Calculated properties

crystal & case & functional & remark & result \\
\hline
Hf(NH2)Cl2 on Hf/N-terminated HfN(100) & - & rev-vdW-DF2 & - & net adsorbate charge (Bader partitioning of the electron density) -0.55 e; ΔΦ_ads at an area of 1.03 nm² per adsorbate 0.37 eV; highest harmonic vibrational frequency of the adsorbate 3412 cm^-1 \\
tBuCOOH adsorbed on β-Si3N4(0001) with 6.0 NH2 and 6.0 NH per nm² & coverage 0.67 per nm², intact & r2SCAN+rVV10 & - & Bader net charge on the adsorbed molecule or its fragments -0.11 e; adsorption-induced vacuum level shift 0.41 eV \\
Pt(MeCp)Me3 adsorbed on bare Ru(0001) & intact molecule, surface coverage 0.99 nm^-2 & r2SCAN+rVV10 & partly dissociated, with a bond stretched by over 18%; at best metastable, as a reacted form is lower in r2SCAN+rVV10 & Bader net charge on the adsorbed molecule or its fragments -0.72 e; work function shift upon adsorption -1.47 eV \\
CF3COOH adsorbed on hydroxylated α-cristobalite SiO2(101) with 4.9 single Si–OH groups per nm² & intact molecule, surface coverage 0.61 nm^-2 & r2SCAN+rVV10 & - & Bader net charge on the adsorbed molecule or its fragments -0.03 e; adsorption-induced vacuum level shift 0.02 eV \\
single chlorine atom adsorbed on the clean β-Mo2N(001) surface & adsorbate density 0.69 nm^-2 & r2SCAN+rVV10 & the surface is metastable, as it has a lower form; a bond of the surface opens & Bader net charge on the adsorbed molecule or its fragments -0.65 e; work function shift upon adsorption 0.15 eV; absolute Hirshfeld spin moment of the adsorbate 0.00 μB \\
OSiO adsorbed on the Si-terminated CoSi2(111) surface & - & rev-vdW-DF2 & - & net adsorbate charge (Bader partitioning of the electron density) -1.38 e; ΔΦ_ads at an area of 1.12 nm² per adsorbate 0.14 eV; highest harmonic vibrational frequency of the adsorbate 848 cm^-1 \\
1,3-dimethylimidazol-2-ylidene adsorbed on W(110), with half a layer of O in threefold hollows (2×1) & coverage 0.88 per nm², intact & r2SCAN+rVV10 & - & Bader net charge on the adsorbed molecule or its fragments 0.13 e; work function shift upon adsorption -1.73 eV \\
CH2CHCHCHCHCH on Cu(111) & - & rev-vdW-DF2 & - & net adsorbate charge (Bader partitioning of the electron density) -0.59 e; ΔΦ_ads at an area of 0.9 nm² per adsorbate -0.97 eV; highest harmonic vibrational frequency of the adsorbate 3130 cm^-1 \\
surface-bound SiI2OH on silicon-terminated tetragonal MoSi2(112) & - & rev-vdW-DF2 & some starts fell apart, so it may be short-lived & net adsorbate charge (Bader partitioning of the electron density) -0.28 e; ΔΦ_ads at an area of 1.24 nm² per adsorbate -0.01 eV; highest harmonic vibrational frequency of the adsorbate 3406 cm^-1 \\
cyclo[CCH(O)CH2CH2CCHCH2CH] adsorbed on Ir(111) & - & rev-vdW-DF2 & - & net adsorbate charge (Bader partitioning of the electron density) -0.74 e; ΔΦ_ads at an area of 1.03 nm² per adsorbate -1.07 eV; highest harmonic vibrational frequency of the adsorbate 2998 cm^-1 \\
atomic O adsorbed on Al-terminated θ-CuAl2(001) precovered with 10.9 O per nm² & 1.46 nm² cell & rev-vdW-DF2 & the surface itself rearranges; the layer rearranges into a higher form than its reference, and a lower one may exist; the layer has a lower arrangement that the search missed; may include a further rebuilding of the surface & net adsorbate charge (Bader partitioning of the electron density) -1.71 e; adsorbate-induced work function change -0.12 eV; highest harmonic vibrational frequency of the adsorbate 656 cm^-1 \\
SiBrCH3 adsorbed on Si-terminated tetragonal WSi2(112) & - & rev-vdW-DF2 & - & net adsorbate charge (Bader partitioning of the electron density) 0.08 e; ΔΦ_ads at an area of 1.24 nm² per adsorbate 0.01 eV; highest harmonic vibrational frequency of the adsorbate 3026 cm^-1 \\
O adatom on Cp-covered Rh(111) (1.9 Cp nm⁻²) & slab cell with a surface area of 1.57 nm² & rev-vdW-DF2 & - & net adsorbate charge (Bader partitioning of the electron density) -0.79 e; adsorbate-induced work function change 0.07 eV; highest harmonic vibrational frequency of the adsorbate 478 cm^-1 \\
acetylacetone (enol) adsorbed on amorphous Al2O3 with 7.2 F per nm² & intact molecule, surface coverage 0.90 nm^-2 & r2SCAN+rVV10 & one small patch, and a learned potential made the glass; the surface is metastable, as it has a lower form & Bader net charge on the adsorbed molecule or its fragments 0.02 e; adsorption-induced vacuum level shift -1.28 eV \\
CH3N(CH2)CH2CHN(CH2)CH3 on Co/Si-terminated CoSi(100) & - & rev-vdW-DF2 & - & net adsorbate charge (Bader partitioning of the electron density) -0.60 e; ΔΦ_ads at an area of 1.17 nm² per adsorbate -1.43 eV; highest harmonic vibrational frequency of the adsorbate 3095 cm^-1 \\
AlMe2Cl adsorbed on AlN(0001), with OH on three in four of the top Al atoms and H2O on the rest & intact molecule, surface coverage 1.00 nm^-2 & r2SCAN+rVV10 & the slab has an unscreened polarization field; the surface is metastable, as it has a lower form & Bader net charge on the adsorbed molecule or its fragments 0.07 e; adsorption-induced vacuum level shift 0.76 eV \\